1. nitrided GeO2 on Ge(001), Ge atom (bonded to 4 O at 1.73 to 1.76 Å; 1.4 Å into the amorphous GeO2 from the interface) in a stack: r2SCAN ΔSCF on HSE06 geometries (remark: atoms' shifts narrowly missed their lab check; one small model of the interface; includes this model's interface dipole) core-level shift (CLS) of Ge 2p from its mean binding energy at interior sites of the germanium layer 1.98 eV
2. polar orthorhombic ZrO2 whose cation sites are 6.25% Gd and 3.12% Ti, with 1.56% of the O sites vacant to compensate, 0 GPa, Zr29Gd2TiO63 quasirandom supercell, single configuration: DFT-r2SCAN (remark: not checked against measurements) average high-frequency dielectric constant ε∞ 5.00
3. Si(110) with H termination away from the reaction site, reaction Si3H8(g) → Si2H5* + SiH3* (dissociative adsorption) at two bonded surface atoms (bare Si and bare Si), A = 1.25 nm² per surface cell: HSE06-D3(BJ)//r2SCAN+rVV10 with a ωB97M-V cluster correction (remark: r2SCAN+rVV10 missed its lab check on barriers; a lower path may exist) energy barrier measured from the adsorbed state 0.60 eV, saddle-point energy relative to the separated reactants -0.12 eV, Ea,rev 2.57 eV, energetic span of the reaction path (largest rise from any state to a later one) 0.60 eV
4. V_O near the a-ZrO2/a-Al2O3 interface, distance to interface 2 = 3.1 Å, in a-ZrO2, Zr coordination number 2: DFT-HSE06 (remark: one site in one model) M_tot (spin) for charge state +2 0.00 μB, minimum Zr–Zr distance across the vacancy (q = +2) 4.62 Å
5. gas-phase dissociation GaCl3(NMe3) → GaCl3 + NMe3: PBE0-D3(BJ)//ωB97X-D3(BJ) (remark: not checked against measurements) dissociation energy at 0 K 1.62 eV
6. step Zn(C2H5)(ad) + H(ad) → C2H6(ad) + Zn(ad) on the Ru (0001) facet: rev-vdW-DF2 (remark: this method missed its lab check) Ea relative to separately adsorbed reactants 1.32 eV
7. H2/MoSi2(110) (tetragonal phase, Mo/Si-terminated): rev-vdW-DF2 (remark: this method missed its lab check) adsorption energy (negative values indicate binding) -0.61 eV
8. unimolecular gas-phase decomposition of Ru(CO)4(PH3) to Ru(CO)3(PH3) + CO: ωB97M-V//ωB97X-D3(BJ) (remark: not checked against measurements) dissociation energy at 0 K 1.32 eV
9. low-density a-InGaZnO4 (ρ = 5.24 g/cm³), Ga atom (bonded to 4 O at 1.82 to 1.85 Å), undefected host, quenched structure no. 7: DFT-r2SCAN (remark: such values missed their lab check; a learned potential made the glass; the sign means little, as η is near 1) C_Q(⁷¹Ga) -9.1 MHz, EFG asymmetry parameter η 0.97
10. hydrogenated amorphous silicon carbide (SiC:H) with 42% H (modelled as Si40C44H60), one H2 molecule: transition-state theory on PBE0-D3(BJ) on r2SCAN+rVV10 geometries (remark: not checked against measurements; the glass is a bond-switching model; uncertain by an order of magnitude or more; a real film may be far more permeable) lg P at 25 °C (permeability P in mol/(m·s·Pa), dilute permeant, median over 5 cells) -25.1, lg P at 200 °C (permeability P in mol/(m·s·Pa), dilute permeant, median over 5 cells) -20.7, lg P at 400 °C (permeability P in mol/(m·s·Pa), dilute permeant, median over 5 cells) -18.4
11. hydroxylated monoclinic ZrO2(-111), with 4.5 bridging OH per nm², reaction [C4H10O3P]H* + MoO2Cl2 → [C4H10O3P]MoOCl2(OH)* at a full inhibitor layer of butylphosphonic acid (bound by BuPO3H2 + OH* → PC4H10O3* + H2O; 4.5 per nm²), less one molecule per cell,, 1.33 nm² cell, gas at 10 Pa: transition-state theory on HSE06-D3(BJ)//r2SCAN+rVV10 (remark: not checked against measurements; a chelated product may be lower; an unconfirmed saddle; the product can fall back, so it assumes a further step that takes 1 s; the reference layer relaxed to a lower form; with estimated vibrations) log10(r_net / s⁻¹) per site at 250 °C, competing reactions neglected -13.1, log10(r_net / s⁻¹) per site at 400 °C, competing reactions neglected -13.5, log10(r_net / s⁻¹) per site at 550 °C, competing reactions neglected -13.7
12. short-circuited LaNiO3/KNbO3/LaNiO3 (001) capacitor with a tetragonal P4mm film and NiO2-terminated electrodes, monodomain ferroelectric of 17 cation planes with KO terminations, cubic-perovskite-type LaNiO3 epitaxially strained to it, atomically sharp interfaces: r2SCAN+rVV10 (remark: this method missed its lab check; sensitive to spin; carriers spilled into the film in r2SCAN+rVV10, so barriers and fields reflect a pinned band edge, not the interface; includes any change in the interface's bonding) change in electron Schottky barrier height on polarization reversal (P away from minus toward the electrode) 0.79 eV, change in electron Schottky barrier height on polarization reversal, scaled to a thick film (P away from minus toward the electrode) 1.08 eV, effective screening length λ_eff 0.127 Å